DFT results

With GGA-PBE, we obtain for ordered Ta0.5Nb0.5P [P3m1] an atomic volume of 20 Å^3/atom. With GGA-PBEsol, we obtain for GaCuSTe [R3m] (-2% uniaxial strain along [0001]) (remark: without LO-TO splitting) a maximum zone-center phonon frequency (no LO-TO splitting) of 390 cm-1. Calculations on MnCo2Fe3 [P-3m1] (+1.5% biaxial strain in the (0001) plane) with GGA-PBEsol yield a (0001) out-of-plane strain of -0.906 %. Calculations on SnNi4V4Si3 [P-43m] (-0.8% uniaxial strain along [111]) with GGA-PBE yield a lattice parameter along the a axis of 5.581 Å, a mass density of 6.129 g cm⁻³, a ⟨d_NN⟩ of 2.365 Å, a minimum first-shell coordination distance d_min of V of 2.272 Å, a longest V bond length in the first coordination shell of 2.473 Å and a mean strain normal to the load axis of 0.234 %. With r²SCAN, we obtain for AuSrSi3 [I4mm] (remark: without LO-TO splitting) a maximum zone-center phonon frequency (no LO-TO splitting) of 351 cm-1. With GGA-PBE, we obtain for L12 Fe3Pt [Pm-3m] an electronic density of states near the Fermi level (within about 0.2 eV) of 1.120 states/eV per atom, a ⟨v_F⟩ of 3.084 10⁵ m/s, a spin polarization near the Fermi level of -62.64 % and a maximum site-projected spin moment of 2.727 μB. As measured, it has an ordered moment of 2.7 μB (Cu3Au type, for Fe, 4.2 K, atomically ordered). With PBE+D3, we obtain for BiAgF4 [R-3m] a Voigt–Reuss–Hill shear modulus of 24.38 GPa, a Young's modulus E in the Hill approximation of 65.21 GPa, a C11 of 118.8 GPa, a C12 of 60.65 GPa and a C13 of 45.00 GPa. With SevenNet-l3i5 (machine-learned potential), we obtain for NbTa2N3 [R32] (-0.8% biaxial strain in the (10-10) plane) a frequency of the lowest Γ-point optical mode (negative values denote imaginary frequencies) of 155.4 cm-1. With PET-MAD-S 1.6 (machine-learned potential), we obtain for SnZnPAs [I212121] (+2% biaxial strain in the (001) plane) an E_strained − E_unstrained of 5.543 meV per atom and an average in-plane stress (σ_xx + σ_yy)/2 (tensile > 0) of 1.776 GPa. Calculations on GeSi2O6 [C222] (+1% uniaxial strain along [100]) with MACE-MPA-0 (machine-learned potential) yield an atomic volume of 15 Å^3/atom. Calculations on a freestanding sheet of VSe2 (vanadium diselenide) with r²SCAN (remark: doubtful) yield an electron work function of 5.1 eV. Calculations on Na2SrCdSb2 [Pmc21] with GGA-PBEsol (remark: doubtful: the gap is so narrow that the bands may be inverted) yield a hole conductivity effective mass (directional harmonic mean) of 0.107 mₑ. Calculations on PdNi6Al [P4/mmm] (+0.8% biaxial strain in the (001) plane) with GGA-PBEsol yield a lattice parameter along the a axis of 3.590 Å, a lattice parameter c of 6.996 Å, a mass density of 8.940 g cm⁻³, a ⟨d_NN⟩ of 2.489 Å, a minimum first-shell coordination distance d_min of Pd of 2.539 Å and a longest Pd bond length in the first coordination shell of 2.541 Å. With r²SCAN, we obtain for Ge5C7 [Cm] a lattice parameter along the a axis of 13.46 Å, a unit cell dimension b of 2.853 Å, a lattice parameter c of 7.811 Å, a mass density of 5.032 g cm⁻³, a ⟨d_NN⟩ of 1.757 Å and a β (conventional cell) of 100.4 °. With DFT-LDA, we obtain for ordered Zr0.25Hf0.75Si [Pc] (remark: doubtful: it includes the strain energy of another functional's geometry) a formation energy of -0.9 eV/atom. Calculations on CrWS2Se2 [P3m1] with PET-MAD-S 1.6+D3(BJ) (machine-learned potential) (remark: without LO-TO splitting) yield a maximum zone-center phonon frequency (no LO-TO splitting) of 449 cm-1.